cubic LaAlO3, +1.5% uniaxial strain parallel to [110] | DFT (PBE) | strain energy: 2.399 meV atom⁻¹ | uniaxial tensile stress (negative in compression): 4.712 GPa
Sc3InN4 (C2/m, No. 12), (001) plane strained biaxially by -1% | PET-MAD-S 1.6 (machine-learned potential) | strain energy: 2.939 meV atom⁻¹ | direction-averaged in-plane stress σ_ip (positive for tension): -4.163 GPa
IrPtCu9Al (Imm2, No. 44), (001) plane strained biaxially by -3% | MACE-MPA-0 (machine-learned potential) | strain energy: 9.229 meV atom⁻¹ | direction-averaged in-plane stress σ_ip (positive for tension): -4.396 GPa
Nb3NiZn (I4mm, No. 107), +1.6% uniaxial strain parallel to [100] | PET-OMAD-S (machine-learned potential) | strain energy: 0.884 meV atom⁻¹ | uniaxial tensile stress (negative in compression): 1.115 GPa
Ga3AlN4 (P3m1, No. 156), -1.5% uniaxial strain parallel to [0001] | DFT (PBE) | strain energy: 2.750 meV atom⁻¹ | uniaxial tensile stress (negative in compression): -4.959 GPa
marcasite-type RuAs2, +1.5% uniaxial strain parallel to [010] | RPBE | strain energy: 3.596 meV atom⁻¹ | uniaxial tensile stress (negative in compression): 4.553 GPa
AgBiCl4, freestanding sheet, uniaxial Δa/a_0 = +4%, with a the shortest lattice vector | PET-OMat-S (machine-learned potential) | strain energy: 5.589 meV atom⁻¹ | uniaxial stress as force per unit width (positive for tension): 0.872 N/m
SnGeO4 (Cmmm), -3% uniaxial strain along [001] | DFT (PBEsol) | strain energy: 11.18 meV atom⁻¹ | uniaxial tensile stress (negative in compression): -11.15 GPa
Sc3GaO6 (R3, No. 146), (11-20) plane strained biaxially by -1.5% | PET-MAD-S 1.6 (machine-learned potential) | strain energy: 4.867 meV atom⁻¹ | direction-averaged in-plane stress σ_ip (positive for tension): -4.754 GPa
rutile MgF2 (P42/mnm, No. 136), biaxially strained by +2% in the (001) plane, cell otherwise fixed | DFT (PBE) | strain energy: 4.543 meV atom⁻¹ | direction-averaged in-plane stress σ_ip (positive for tension): 3.766 GPa
GeSi2 (I-4m2, No. 119), -2% uniaxial strain parallel to [001] | PET-OMAD-S (machine-learned potential) | strain energy: 2.322 meV atom⁻¹ | uniaxial tensile stress (negative in compression): -1.735 GPa
Ti2CN (P4/mmm, No. 123), biaxially strained by +3% in the (001) plane, cell otherwise fixed | MACE-MPA-0 (machine-learned potential) | strain energy: 37.82 meV atom⁻¹ | direction-averaged in-plane stress σ_ip (positive for tension): 18.71 GPa
ZnHgSeTe (Pmm2, No. 25), (100) plane strained biaxially by -0.5% | SevenNet-0 (machine-learned potential) | strain energy: 0.301 meV atom⁻¹ | direction-averaged in-plane stress σ_ip (positive for tension): -0.317 GPa
L12 AgPt3 (Pm-3m), -4.5% uniaxial strain along [001], other dimensions held | EAM (force field) | strain energy: 34.04 meV atom⁻¹ | uniaxial tensile stress (negative in compression): -16.61 GPa
Cs4PbCl6 (R-3c, No. 167), (11-20) plane strained biaxially by -0.8% | DFT (PBE) | strain energy: 0.575 meV atom⁻¹ | direction-averaged in-plane stress σ_ip (positive for tension): -0.185 GPa
WS3 (Pm-3m, No. 221), (001) plane strained biaxially by +4.5% | GFN1-xTB (tight binding) | strain energy: 75.10 meV atom⁻¹ | direction-averaged in-plane stress σ_ip (positive for tension): 9.195 GPa
In3AlP2Sb2 (R3m, No. 160), +1% uniaxial strain parallel to [11-20] | r2SCAN meta-GGA | strain energy: 0.409 meV atom⁻¹ | uniaxial tensile stress (negative in compression): 0.581 GPa
Ba2HgZnO4 (P4/mmm), -2% biaxial strain in the (001) plane | MACE-MPA-0 (machine-learned potential) | strain energy: 6.865 meV atom⁻¹ | direction-averaged in-plane stress σ_ip (positive for tension): -2.947 GPa
MgZnO2 (Pmn21, No. 31), (001) plane strained biaxially by +0.5% | DFT (PBEsol) | strain energy: 0.214 meV atom⁻¹ | direction-averaged in-plane stress σ_ip (positive for tension): 0.620 GPa
CoPd3Cu2Sn6 (P-3m1), -1% uniaxial strain along [0001] | DFT (PBEsol) | strain energy: 0.562 meV atom⁻¹ | uniaxial tensile stress (negative in compression): -1.244 GPa
Ga3AlSb4 (Amm2, No. 38), +2% uniaxial strain parallel to [010] | PET-MAD-S 1.6 (machine-learned potential) | strain energy: 2.739 meV atom⁻¹ | uniaxial tensile stress (negative in compression): 1.512 GPa
D023 ZrAl3, biaxially strained by +4.5% in the (001) plane, cell otherwise fixed | PET-MAD-S 1.6 (machine-learned potential) | strain energy: 50.62 meV atom⁻¹ | direction-averaged in-plane stress σ_ip (positive for tension): 9.644 GPa
ZnSnO3 (R32, No. 155), (0001) plane strained biaxially by -3.6% | DFT (PBE) (remark: doubtful) | strain energy: 31.56 meV atom⁻¹
In2Ga2As3Sb (R3m, No. 160), +0.75% uniaxial strain parallel to [0001] | WC | strain energy: 0.453 meV atom⁻¹ | uniaxial tensile stress (negative in compression): 0.713 GPa